TiAl<sub>2</sub>MgO<sub>6</sub> (space group R3), -3.6% uniaxial deformation along [0001] by MACE-MPA-0 (machine-learned potential) (remark: without LO-TO splitting) -> highest zone-center phonon frequency 718 cm-1
CdSrAsI (space group R-3m) by DFT-LDA (remark: without LO-TO splitting) -> highest zone-center phonon frequency 188 cm-1
NbSi4C2Ge3 (space group Imm2) by r2SCAN meta-GGA (remark: without LO-TO splitting) -> highest zone-center phonon frequency 787 cm-1
BaMg4Ga2Pb (space group P4/mmm) by DFT (PBEsol) (remark: without LO-TO splitting) -> highest zone-center phonon frequency 233 cm-1
SrMg2TeO6 (space group R-3), at 5 GPa by r2SCAN meta-GGA (remark: without LO-TO splitting) -> highest zone-center phonon frequency 780 cm-1
ordered Ga<sub>1.5</sub>Al<sub>0.5</sub>NP (space group Cm), +1.5% uniaxial deformation along [010] by DFT (PBEsol) (remark: without LO-TO splitting) -> highest zone-center phonon frequency 562 cm-1
Y6Co4NiPd (space group I4/mmm), +2.4% uniaxial strain along [100], other dimensions held by DFT (PBEsol) (remark: without LO-TO splitting) -> highest zone-center phonon frequency 197 cm-1
MoTa<sub>7</sub> (space group Cmmm) by r2SCAN meta-GGA (remark: without LO-TO splitting) -> highest zone-center phonon frequency 199 cm-1